Simulation summary

tetragonal WMoAgAl5 [No. 123], under biaxial strain of +3.6% in the (100) plane, other dimensions fixed; r2SCAN; near-Fermi-level density of states (DOS, window half-width ≈ 0.2 eV): 0.150 states/eV per atom; strain energy: 39.21 meV per atom; ⟨σ_∥⟩ (tension positive): 10.54 GPa
K2BiNbO6 [P4/mmm], at 10 GPa; PBEsol (remark: doubtful); near-Fermi-level density of states (DOS, window half-width ≈ 0.2 eV): 0.069 states/eV per atom
cubic NbCo [No. 221]; PBEsol; near-Fermi-level density of states (DOS, window half-width ≈ 0.2 eV): 0.989 states/eV per atom; ⟨v_F⟩: 3.137 10⁵ m/s; degree of spin polarisation around E_F: 8.96 %; maximum spin magnetic moment on a single atom: 1.368 μB
MoRuGe2 [P21]; r2SCAN; near-Fermi-level density of states (DOS, window half-width ≈ 0.2 eV): 0.626 states/eV per atom
trigonal YMn2Sb2 [No. 164]; PBEsol; near-Fermi-level density of states (DOS, window half-width ≈ 0.2 eV): 0.646 states/eV per atom; maximum spin magnetic moment on a single atom: 3.440 μB
rhombohedral Ga2PBi [No. 160], uniaxial [0001] strain of -3%, laterally clamped; LDA; near-Fermi-level density of states (DOS, window half-width ≈ 0.2 eV): 0.104 states/eV per atom; strain energy: 8.515 meV per atom; uniaxial normal stress (compression negative): -3.856 GPa
hexagonal CdHg2 [No. 191]; WC (remark: doubtful); near-Fermi-level density of states (DOS, window half-width ≈ 0.2 eV): 0.331 states/eV per atom; ⟨v_F⟩: 10.98 10⁵ m/s
NbWN2Cl2 [Cm], +2.4% biaxial strain in the (100) plane, other dimensions held; vdW-DF-C09; near-Fermi-level density of states (DOS, window half-width ≈ 0.2 eV): 0.285 states/eV per atom; strain energy: 19.64 meV per atom; ⟨σ_∥⟩ (tension positive): 8.434 GPa